## CeFe2Zn3 (space group P6/mmm)
DFT (LDA) results
mean atomic volume: 14.4 A^3/atom

## Au2GeSe3 (space group Cmc21), -1.5% isotropic strain within the (100) plane
rev-vdW-DF2 results
electron effective mass: 0.30 m0

## BaBiPO6 (space group P312)
SevenNet-0 (machine-learned potential) results
elastic stiffness constant C44: 33.20 GPa
νH: 0.335
isotropic aggregate VP: 4.713 km/s
transverse elastic wave velocity in the polycrystal: 2.348 km/s
elastic-constant Debye temperature TD: 317.2 K

## ordered Ge0.125Si0.875 (space group P-4m2)
SevenNet-0 (machine-learned potential) results
remark: without LO-TO splitting
highest Γ-point phonon frequency: 405 cm^-1

## BaLi4Sb2 (space group R-3m)
SCAN+rVV10 results
electron effective mass: 0.40 m0

## Sc3Cu2Li (space group P4/mmm)
DFT-r2SCAN results
mean atomic volume: 18.5 A^3/atom

## ordered CoIr2Ga0.5Al0.5 (space group P4/mmm)
r²SCAN+rVV10 results
mean atomic volume: 13.2 A^3/atom

## 4Ha-tantalum diselenide, shear strain of +3.6% between the [1-100] and [0001] directions
rev-vdW-DF2 results
calculated bandgap: 0.00 eV
measured: unstrained TaSe2 (phase not stated): band gap = 0 eV (a metal, no gap)

## ScAgO2 (space group P63/mmc), keeping the LuAgO2 lattice
DFT-r2SCAN results
isotropic shear modulus μ (Hill approximation): 40.19 GPa
Young's modulus E in the Hill approximation: 103.2 GPa
elastic stiffness constant C11: 137.8 GPa
elastic stiffness constant C12: 31.81 GPa
elastic stiffness constant C13: 42.60 GPa

## CeNi2Al3 (space group P6/mmm)
SevenNet-0 (machine-learned potential) results
E_form: -0.63 eV per atom

## Cs2PdHg2Cl8 (space group C2/m), keeping the Rb2PdHg2Cl8 lattice
DFT-r2SCAN results
remark: doubtful
harmonic mean of the directional hole effective masses: 3.377 m0

## ZrTaCSn (space group P3m1), P3m1 order with 33% unlike pairs
vdW-DF3-opt1 results
remark: doubtful: it includes the strain energy of another functional's geometry
E_form: -0.66 eV per atom